DFT-LDA predicts that Ba1 Pb3 Pd1 [I4mm, no. 107] (remark: doubtful) has a density of states within about 0.2 eV of the Fermi level of 0.354 states/eV per atom.
vdW-DF-cx gives Nb1 S1 Se5 Ti2 [P3m1, no. 156] (+3% biaxial strain in the (0001) plane) a density of states within about 0.2 eV of the Fermi level of 0.519 states/eV per atom.
GFN1-xTB (tight binding) predicts that C1 Ge4 Si1 [P3m1, no. 156] (-2% biaxial strain in the (0001) plane) has a density of states within about 0.2 eV of the Fermi level of 0.140 states/eV per atom, an energy relative to the unstrained cell of 7.039 meV/atom and a mean in-plane stress, positive in tension of -3.024 GPa.
DFT (PBEsol) gives CoNiAg6 [Cmmm] a density of states within about 0.2 eV of the Fermi level of 0.681 states/eV per atom and a largest spin moment on one atom of 1.848 μB.
DFT (r2SCAN) predicts that Cr2TiW2N5 [P3m1] (+2% biaxial strain in the (0001) plane, other dimensions held) has a density of states within about 0.2 eV of the Fermi level of 0.447 states/eV per atom, a spin polarisation near the Fermi level of 67.85 % and a largest spin moment on one atom of 1.914 μB.
AM05 predicts that Al1 N2 Ti7 [Fm-3m, no. 225] has a density of states within about 0.2 eV of the Fermi level of 0.997 states/eV per atom.
WC predicts that Al2 Mg1 P2 [P6₃/mmc, no. 194] (on the lattice of MgIn2P2) has a density of states within about 0.2 eV of the Fermi level of 0.050 states/eV per atom.
DFT (r2SCAN) predicts that NiAs-type BeTe (at 20 GPa) has a density of states within about 0.2 eV of the Fermi level of 0.145 states/eV per atom.
hybrid DFT (HSE06) predicts that Ga2 Ti5 Zn1 [I4/mmm, no. 139] has a density of states within about 0.2 eV of the Fermi level of 0.534 states/eV per atom.
DFT (r2SCAN) gives Ge3Pb2C3 [P-6m2] a density of states within about 0.2 eV of the Fermi level of 0.415 states/eV per atom.
vdW-DF-cx predicts that RuNi2Al3 [P-3m1] has a density of states within about 0.2 eV of the Fermi level of 0.512 states/eV per atom.
HSE12s predicts that C1 Ga1 Ru2 Y1 [Cmcm, no. 63] has a density of states within about 0.2 eV of the Fermi level of 0.626 states/eV per atom.